* initial complex of Ta(CH₃)F₄ with Al(CH₃)₃ on the gas-phase ligand-exchange pathway to Ta(CH₃)₂F₃ + Al(CH₃)₂F, 2S+1 = 1: ωB97M-V//ωB97X-D3(BJ) (remark: not checked against measurements) 298 K enthalpy referenced to the isolated reactants -43.4 kJ mol⁻¹